r2SCAN meta-GGA run on SiC (P63mc), interstitial He at the C core of the basal 90° Shockley partial, 4H polytype, Burgers vector 1/3⟨1-100⟩, line along ⟨11-20⟩, glide plane (0001), core structure: glide set, with the single-period reconstruction, one defect per 12.3 Å of line finished: He nearest-neighbour distance at the dislocation core (q = 0) = 2.03 Å, Löwdin Q(He), core site, charge state 0 = 0.10 e, distance of the lowest-energy site from the dislocation core centre, charge state 0 = 2.6 Å, excess Voronoi volume of its most stable site in the clean dislocation core, for charge state 0 = 1.1 %